DFT results

sphalerite ZnSe (110) surface, 4.0 Å film / CHGNet 0.3.0+D3(BJ) (machine-learned potential) / surface energy γ 0.4 J/m^2; vs expt.: surface energy 0.6 J/m² ((110) face, fracture energy, fracture experiments)